Computed values

Calculations on ZnCdTe2 [#122] with r2SCAN + spin-orbit coupling yield a r2SCAN gap with SOC of 1.23 eV.

Calculations on MgRaF4 [#36] with r2SCAN + spin-orbit coupling yield a r2SCAN gap with SOC of 7.51 eV.

With r2SCAN + spin-orbit coupling, we obtain for C26H22N4O10Zn2 [#2] a r2SCAN gap with SOC of 3.02 eV.

With r2SCAN + spin-orbit coupling, we obtain for C11H19NO4 [P1] a r2SCAN gap with SOC of 5.05 eV.

Calculations on C16H22La2O14P4 [P-1] with r2SCAN + spin-orbit coupling yield a r2SCAN gap with SOC of 4.15 eV.

With r2SCAN + spin-orbit coupling, we obtain for SnSc2Tl2S6 [#12] a r2SCAN gap with SOC of 0.75 eV.

With r2SCAN + spin-orbit coupling, we obtain for TlRb3Te2 [#72] a r2SCAN gap with SOC of 1.34 eV.

With r2SCAN + spin-orbit coupling, we obtain for LuAgCs2Br6 [#225] a r2SCAN gap with SOC of 3.55 eV.

With r2SCAN + spin-orbit coupling, we obtain for CsBrF4 (cesium tetrafluorobromate) [#71] a r2SCAN gap with SOC of 3.82 eV.

Calculations on CrMg3H8 [#19] with r2SCAN + spin-orbit coupling yield a r2SCAN gap with SOC of 2.07 eV.

Calculations on UTl4Se5 [#87] with r2SCAN + spin-orbit coupling yield a r2SCAN gap with SOC of 0.56 eV.

With r2SCAN + spin-orbit coupling, we obtain for Ca3Si2P4 [P21/c] a r2SCAN gap with SOC of 1.14 eV.